DFT results

We ran WC on a (100)-oriented surface of CuPd2Zr in #139 (7.9 Å film) and found that its calculated electronic band gap is 0.0 eV. We ran HSE06 hybrid DFT on a (11-20)-oriented surface of Mo2Ru3W in #187 (6.9 Å film) and found that its calculated electronic band gap is 0.0 eV. When a (100)-oriented surface of KLiTe2Zn in #119 (8.7 Å film) is calculated with HSEsol, the calculated electronic band gap is 2.0 eV. When a slab model of the (100) surface of Ag5InSr (about 7 Å thick, with Li for the outermost Ag) is calculated with HSE06 hybrid DFT, the calculated electronic band gap is 0.0 eV. We ran TASK on a 2D sheet of BSe2Ta2 in #166 (2 layers) and found that its calculated electronic band gap is 0.0 eV. We ran HSE06 hybrid DFT on the (11-20) surface of CsMnInCl6 in P312 (9.8 Å film) and found that its calculated electronic band gap is 3.9 eV. When CdHg2Te3 in #36 is calculated with HSE06 hybrid DFT, the calculated electronic band gap is 0.5 eV. We ran HISS on MnPdNiGa in I-4m2 and found that its calculated electronic band gap is 0.0 eV. When Zr2Ta6Rh in Immm is calculated with HSE06 hybrid DFT, the calculated electronic band gap is 0.0 eV. We ran SCAN on Pb2SnSeTe2 in P3m1 and found that its calculated electronic band gap is 0.5 eV. When a (11-20)-oriented surface of C4HfV3 in #166 (7.5 Å film) is calculated with HSE06 hybrid DFT, the calculated electronic band gap is 0.0 eV. When rocksalt PoSr is calculated with HSE06 hybrid DFT, the calculated electronic band gap is 2.2 eV. We ran HSE06 hybrid DFT on La4NiPdN4 in Cmmm and found that its calculated electronic band gap is 0.0 eV. When the (100) surface of ScAg8 in I4/mmm (8.6 Å film) is calculated with TASK, the calculated electronic band gap is 0.0 eV. When a (100)-oriented surface of Al4As2PSb in #121 (14.4 Å film) is calculated with DFT (PBEsol), the calculated electronic band gap is 0.2 eV. We ran HISS+SOC on the (100) surface of LaRhSn3 in I4mm (4.7 Å film) and found that its calculated electronic band gap is 0.0 eV. We ran DFT (PBEsol) on a slab model of the (110) surface of Pd2ScY (about 7 Å thick) and found that its calculated electronic band gap is 0.0 eV. We ran DFT-LDA on a (110)-oriented surface of Ba2Cd in #139 (14.8 Å film) and found that its calculated electronic band gap is 0.0 eV. We ran DFT (PBEsol) on Ag2Ga2SSe3 in C2 and found that its calculated electronic band gap is 0.5 eV. We ran r2SCAN meta-GGA on a (11-20)-oriented surface of LaNi4Sn2Y in #187 (10.9 Å film) and found that its calculated electronic band gap is 0.0 eV. We ran HSE06 hybrid DFT on PdNi5 in P-62m and found that its calculated electronic band gap is 0.0 eV. We ran r2SCAN+SOC on a (100)-oriented surface of PtRh2 in #139 (8.1 Å film) and found that its calculated electronic band gap is 0.0 eV. When a (10-10)-oriented surface of AgW6 in #148 (6.9 Å film) is calculated with HSE06 hybrid DFT, the calculated electronic band gap is 0.0 eV. When a (110)-oriented surface of Al2CoNi2Pt in #99 (8.0 Å film) is calculated with HSE12s, the calculated electronic band gap is 0.0 eV.